First-principles data

Within r2SCAN+rVV10 with HSE06 band edges, hexagonal Be(0001) on top of orthorhombic SrZrO$_3$(101), lattice match 2 (remark: this method failed a lab check: a barrier's change between two metals on one substrate) is found to have an E$_c$ − E$_F$ at the interface of 1.82 eV and an E$_F$ − E$_v$ at the interface of 3.48 eV. hexagonal WN(10$\bar{1}$2) on top of tetragonal SrO$_2$(001) was studied in r2SCAN+rVV10 with HSE06 band edges (remark: this method failed a lab check: a barrier's change between two metals on one substrate), where its E$_c$ − E$_F$ at the interface equals 3.51 eV and its E$_F$ − E$_v$ at the interface equals 1.19 eV. Within r2SCAN+rVV10 with HSE06 band edges, P63/mmc V2GaC(0001) on F-43m BeSe(110) (remark: this method failed a lab check: a barrier's change between two metals on one substrate) is found to have an E$_c$ − E$_F$ at the interface of 1.02 eV and an E$_F$ − E$_v$ at the interface of 2.31 eV. Within r2SCAN+rVV10 with HSE06 band edges, cubic TiN(100) on top of tetragonal CaO$_2$(001) (remark: this method failed a lab check: a barrier's change between two metals on one substrate) is found to have an E$_c$ − E$_F$ at the interface of 1.45 eV and an E$_F$ − E$_v$ at the interface of 3.66 eV. Within r2SCAN+rVV10 with HSE06 band edges, hexagonal TaS$_2$(0001) on top of cubic CeO$_2$(111) (remark: this method failed a lab check: a barrier's change between two metals on one substrate) is found to have an E$_c$ − E$_F$ at the interface of 2.25 eV and an E$_F$ − E$_v$ at the interface of 1.23 eV. Within r2SCAN+rVV10 with HSE06 band edges, cubic YSe(100) on top of cubic Li$_2$Se(110) (remark: this method failed a lab check: a barrier's change between two metals on one substrate) is found to have an E$_c$ − E$_F$ at the interface of 0.630 eV and an E$_F$ − E$_v$ at the interface of 3.05 eV. Within r2SCAN+rVV10 with HSE06 band edges, the Ir(111)/1L MoTe$_2$ contact (remark: this method failed a lab check: a barrier's change between two contacts, against spectra) is found to have an E$_c$ − E$_F$ at the interface of 0.789 eV and an E$_F$ − E$_v$ at the interface of 0.587 eV. Within r2SCAN+rVV10 with HSE06 band edges, P42/nmc Nb4O5(100) on F-43m BeTe(110) (remark: this method failed a lab check: a barrier's change between two metals on one substrate) is found to have an E$_c$ − E$_F$ at the interface of 1.52 eV and an E$_F$ − E$_v$ at the interface of 0.862 eV. Within r2SCAN with HSE06 band edges, CdZnTe$_2$(110) contacted by Ti$_2$AlC (remark: this method failed a lab check: a barrier's change between two contacts on one III–V crystal; this method failed a lab check: a barrier's change between two nitrides or other such compounds on Si or Ge) is found to have an E$_c$ − E$_F$ at the interface of 0.103 eV and an E$_F$ − E$_v$ at the interface of 1.37 eV. cubic CoGa(110) on top of cubic C(110) was studied in r2SCAN+rVV10 with HSE06 band edges (remark: this method failed a lab check: a barrier's change between two metals on one substrate), where its E$_c$ − E$_F$ at the interface equals 3.86 eV and its E$_F$ − E$_v$ at the interface equals 1.45 eV. cubic TiN(100) on top of rhombohedral KSmS$_2$(0001), lattice match 2 was studied in r2SCAN+rVV10 with HSE06 band edges (remark: this method failed a lab check: a barrier's change between two metals on one substrate; 4f levels left out), where its E$_c$ − E$_F$ at the interface equals 2.66 eV and its E$_F$ − E$_v$ at the interface equals 0.426 eV. cubic TiN(100) on top of monoclinic BiO$_2$(11$\bar{1}$) was studied in r2SCAN+rVV10 with HSE06 band edges (remark: this method failed a lab check: a barrier's change between two metals on one substrate), where its E$_c$ − E$_F$ at the interface equals 0.515 eV and its E$_F$ − E$_v$ at the interface equals 1.79 eV. Within r2SCAN+rVV10 with HSE06 band edges, Fm-3m Cu(100) on R-3m Ba2NF(10-14) (remark: this method failed a lab check: a barrier's change between two metals on one substrate) is found to have an E$_c$ − E$_F$ at the interface of 0.809 eV and an E$_F$ − E$_v$ at the interface of 1.03 eV. Within r2SCAN+rVV10 with HSE06 band edges, cubic ErSb(100) on top of cubic Ge(100) (remark: this method failed a lab check: a barrier's change between two metals on one substrate; 4f levels left out) is found to have an E$_c$ − E$_F$ at the interface of 0.796 eV and an E$_F$ − E$_v$ at the interface of -0.125 eV. Within r2SCAN with HSE06 band edges, InGaAs$_2$(110) contacted by Ba (remark: this method failed a lab check: a barrier's change between two contacts on one III–V crystal; this method failed a lab check: a barrier's change between two nitrides or other such compounds on Si or Ge) is found to have an E$_c$ − E$_F$ at the interface of -0.263 eV and an E$_F$ − E$_v$ at the interface of 0.782 eV. fcc Au(111) on top of rhombohedral KLaO$_2$(10$\bar{1}$4), lattice match 3 was studied in r2SCAN+rVV10 with HSE06 band edges (remark: this method failed a lab check: a barrier's change between two metals on one substrate), where its E$_c$ − E$_F$ at the interface equals 3.68 eV and its E$_F$ − E$_v$ at the interface equals 1.45 eV.